First-principles data

We ran GGA-PBEsol on the (001) surface of BaPtSi in P213 (13.3 Å film) and found that its electron work function is 3.1 eV.
When a sheet of TaSe2 is calculated with GGA-PBEsol, the electron work function is 5.5 eV.